DFT results

## InAgPt₂ (P4/mmm)
optB86b-vdW results
cell volume per atom: 16.7 Å³ per atom

## NbZrGe₂Sb₂ (P4mm)
mBEEF results
ΔHf: -0.53 eV atom⁻¹